WC predicts that rock-salt niobium carbide ([110], [001] shear strain component = +3.38%) has an elastic strain energy of 6.757 meV/atom and a shear stress σ_s of 5.945 GPa.